DFT results

r2SCAN+rVV10 predicts that polar orthorhombic (Pca21) HfO2 with Ba on 9.38% of the cation sites and compensating vacancies on 4.69% of the O sites (stress-free, one quasi-random Hf29Ba3O61 cell, uniform polarization reversal with oxygen crossing the cation planes, through Pbcm) (remark: a more distorted form of the stress-free polar phase is lower; includes an atom's hop to another site) has an average relative displacement of anions and cations on polarization reversal of 0.710 angstrom and a path-averaged Z* per anion of -2.04 e.